Calculated properties

Within BEEF-vdW, Nb-site Hf in KNbO$_3$ (potassium metaniobate) (space group Fd-3m) (1 in 8) is found to have a M$_{tot}$ per cell of 0.998 Bohr magnetons and a highest spin moment of any atom of 0.055 Bohr magnetons.

Within DD-r2SCANH, a neutral interstitial F atom in MoO$_3$ (molybdic anhydride) (space group Pnna) (32-atom cell) (remark: doubtful) is found to have a M$_{tot}$ per cell of 0.000 Bohr magnetons and a highest spin moment of any atom of 0.166 Bohr magnetons.

Neutral Cr on the Cu site in CrPt$_6$Cu (space group Fm-3m) (32-atom cell) was studied in AM05 (remark: doubtful), where its M$_{tot}$ per cell equals 11.78 Bohr magnetons.

Within hybrid DFT (HSE06), Mn-site vanadium in PbMn$_2$O$_6$ (space group P-31m) (1 in 6) (remark: not the ground state) is found to have a M$_{tot}$ per cell of 14.2 Bohr magnetons and a highest spin moment of any atom of 2.852 Bohr magnetons.